Formula; Symmetry; Theory; Result
strontium orthogermanate (Sr₂GeO₄); Fddd, no. 70; r2SCAN, averaged at 300 K; average effective mass of holes 3.01 mₑ
Na₂Pb₂O₃; C2/c, no. 15; r2SCAN, averaged at 300 K; average effective mass of holes 3.59 mₑ
PdGa₂Cl₆; Fm-3m, no. 225; r2SCAN+rVV10, averaged at 300 K; average effective mass of holes 2.11 mₑ
NbSe₂I₂; C2/m, no. 12; r2SCAN, averaged at 300 K; average effective mass of holes 1.90 mₑ
MgZnGe2O6; R3; a calculation of effective masses (r2SCAN on HSE06's structure, without spin-orbit coupling); "average effective mass of holes 3.20 mₑ; electron effective mass for density of states calculations 0.31 mₑ; lightest principal electron mass 0.30 mₑ; effective electron mass mn* in the direction of largest mass 0.33 mₑ; interband spacing to the next-higher band at the electron band edge 3.66 eV; valence-band DOS effective mass 6.92 mₑ"
Rb₂Zr₂O₅; C2/m, no. 12; r2SCAN, averaged at 300 K; average effective mass of holes 3.60 mₑ
Li₃BiS₃; P2₁/m, no. 11; r2SCAN+rVV10, averaged at 300 K; average effective mass of holes 0.37 mₑ
CdSbS2Cl; Pnma; a calculation of effective masses (r2SCAN on HSE06's structure, without spin-orbit coupling); "average effective mass of holes 2.73 mₑ; electron effective mass for density of states calculations 1.15 mₑ; lightest principal electron mass 0.18 mₑ; effective electron mass mn* in the direction of largest mass 4.82 mₑ; interband spacing to the next-higher band at the electron band edge 0.09 eV; valence-band DOS effective mass 4.26 mₑ"
SrBi₂O₆; P-31m, no. 162; a calculation of effective masses (r2SCAN on HSE06's structure, without spin-orbit coupling); "average effective mass of holes 5.38 mₑ; electron effective mass for density of states calculations 0.43 mₑ; lightest principal electron mass 0.39 mₑ; effective electron mass mn* in the direction of largest mass 0.56 mₑ; interband spacing to the next-higher band at the electron band edge 2.42 eV; valence-band DOS effective mass 8.53 mₑ"
2H-tungsten ditelluride; P6₃/mmc, no. 194; r2SCAN+D4, averaged at 300 K; average effective mass of holes 0.66 mₑ
CdSbAsO₆; P312, no. 149; a calculation of effective masses (r2SCAN on HSE06's structure, without spin-orbit coupling); "average effective mass of holes 4.74 mₑ; electron effective mass for density of states calculations 0.28 mₑ; lightest principal electron mass 0.26 mₑ; effective electron mass mn* in the direction of largest mass 0.32 mₑ; interband spacing to the next-higher band at the electron band edge 3.76 eV; valence-band DOS effective mass 8.68 mₑ"
In₃Cr₅O₁₂; I2₁3, no. 199; r2SCAN+U, averaged at 300 K; average effective mass of holes 24.36 mₑ